ordered In0.2Al0.8As0.8Sb0.2 [R3m, no. 160], neutral interstitial In, 40-atom cell
functional: r²SCAN
computed widest band gap in the vicinity of the Fermi level: 0.345 eV
computed gap between the highest occupied and lowest unoccupied levels: 0.000 eV

MgCd4S2Te3 [R3m], Zn substituting for Cd (site 3 of 4), 25% Zn
functional: HSE06
computed widest band gap in the vicinity of the Fermi level: 0.824 eV
computed gap between the highest occupied and lowest unoccupied levels: 0.824 eV

BaBOF3 [P21/c, no. 14]
functional: OFR2
computed widest band gap in the vicinity of the Fermi level: 6.792 eV
computed gap between the highest occupied and lowest unoccupied levels: 6.792 eV

WBi6O12 [R-3, no. 148], H-for-O substitution (next to 1 W), 1 in 24
functional: GGA-PBEsol
computed widest band gap in the vicinity of the Fermi level: 2.378 eV
computed gap between the highest occupied and lowest unoccupied levels: 0.000 eV

ThSrNa2Te4 [P2/m, no. 10], Sb-for-Te substitution (next to 3 Na, 1 Sr and 2 Th), 1 in 16
functional: HSE06
computed widest band gap in the vicinity of the Fermi level: 0.860 eV
computed gap between the highest occupied and lowest unoccupied levels: 0.818 eV
total magnetic moment per cell: 1 μ_B
maximum site-projected spin moment: 0.474 μ_B

Bi2Sr2O5 [Pnma, no. 62], Ti-for-Bi substitution (site 2 of 2), 1 in 8
functional: HSE03
remark: doubtful
computed widest band gap in the vicinity of the Fermi level: 1.417 eV

orthorhombic perovskite ZrCaO3, Pb-for-Ca substitution, 1 in 8
functional: r²SCAN0
computed widest band gap in the vicinity of the Fermi level: 5.711 eV
computed gap between the highest occupied and lowest unoccupied levels: 5.711 eV

Zn4Mg2S3Se3 [Pm, no. 6], Cl-for-Se substitution (site 3 of 3), 1 in 6
functional: r²SCAN+rVV10
computed widest band gap in the vicinity of the Fermi level: 2.238 eV
computed gap between the highest occupied and lowest unoccupied levels: 0.000 eV

CdZn6O7 [Imm2], neutral O vacancy (site 3 of 4), 28-atom cell
functional: HSE06
computed widest band gap in the vicinity of the Fermi level: 1.661 eV
computed gap between the highest occupied and lowest unoccupied levels: 1.661 eV

ordered GaP0.75As0.125Sb0.125 [Amm2, no. 38], neutral missing Ga atom (next to 3 P and 1 Sb), 32-atom cell
functional: HSE06
computed widest band gap in the vicinity of the Fermi level: 0.799 eV
computed gap between the highest occupied and lowest unoccupied levels: 0.000 eV

As2S5 [C2/c, no. 15], Se-for-S substitution (site 2 of 3), 10% Se
functional: HSE06+D3(BJ)
computed widest band gap in the vicinity of the Fermi level: 1.934 eV
computed gap between the highest occupied and lowest unoccupied levels: 1.934 eV
experiment: undoped As2S5 (amorphous): optical gap 2.2 eV (optical absorption edge)

wolframite-type ScTaO4 [P2/c], Br substituting for O (next to 2 Sc and 1 Ta), 1 in 16
functional: GGA-PBEsol
computed widest band gap in the vicinity of the Fermi level: 2.631 eV
computed gap between the highest occupied and lowest unoccupied levels: 0.310 eV

ordered Sr0.25Ca0.75HfO3 [Pm, no. 6], Ba-for-Ca substitution (site 2 of 3), 1 in 6
functional: r²SCAN
computed widest band gap in the vicinity of the Fermi level: 4.899 eV
computed gap between the highest occupied and lowest unoccupied levels: 4.899 eV

NaLa2RuO6 [P21/c], Ca substituting for Na, 1 in 4
functional: AM05
remark: not the ground state
computed widest band gap in the vicinity of the Fermi level: 0.235 eV
computed gap between the highest occupied and lowest unoccupied levels: 0.000 eV

baddeleyite-type TaNO, Au-for-Ta substitution, 1 in 8
functional: GW (G0W0 from r²SCAN)
computed widest band gap in the vicinity of the Fermi level: 1.597 eV
computed gap between the highest occupied and lowest unoccupied levels: 1.597 eV
experiment: undoped TaNO (P21/c): band gap 2.4 eV

Cd2Mg2CsAs3 [P4mm, no. 99]
functional: GGA-PBEsol
computed widest band gap in the vicinity of the Fermi level: 0.923 eV
computed gap between the highest occupied and lowest unoccupied levels: 0.923 eV

Sn2Ti2ZrS10 [P3m1, no. 156]
functional: DD-RSH-CAM+SOC
computed widest band gap in the vicinity of the Fermi level: 1.377 eV
computed gap between the highest occupied and lowest unoccupied levels: 1.377 eV

BiLaNa2Te4 [P2/m, no. 10], neutral interstitial Bi, 32-atom cell
functional: DD-r²SCANH
remark: doubtful
computed widest band gap in the vicinity of the Fermi level: 0.767 eV

ZnHg3Cd2S6 [P3m1, no. 156], neutral Cd-on-Zn antisite defect, 48-atom cell
functional: r²SCAN+D4
computed widest band gap in the vicinity of the Fermi level: 0.577 eV
computed gap between the highest occupied and lowest unoccupied levels: 0.577 eV

ZrGeO4 [C2/c, no. 15]
functional: HSE06
computed widest band gap in the vicinity of the Fermi level: 5.771 eV
computed gap between the highest occupied and lowest unoccupied levels: 5.771 eV

Be2ZnTe3 [Cc], neutral Zn-on-Be antisite (site 1 of 2), 36-atom cell
functional: r²SCAN
computed widest band gap in the vicinity of the Fermi level: 2.368 eV
computed gap between the highest occupied and lowest unoccupied levels: 2.368 eV

PbSn11Si2O16 [Pmm2, no. 25]
functional: TM
computed widest band gap in the vicinity of the Fermi level: 1.332 eV
computed gap between the highest occupied and lowest unoccupied levels: 1.332 eV

ordered MgS0.8Se0.2 [I4/mmm, no. 139]
functional: HSE06
computed widest band gap in the vicinity of the Fermi level: 3.523 eV
computed gap between the highest occupied and lowest unoccupied levels: 3.523 eV

SiTeI [C2/m, no. 12], Se-for-Te substitution, 5.56% Se
functional: DD-r²SCANH
computed widest band gap in the vicinity of the Fermi level: 2.237 eV
computed gap between the highest occupied and lowest unoccupied levels: 2.237 eV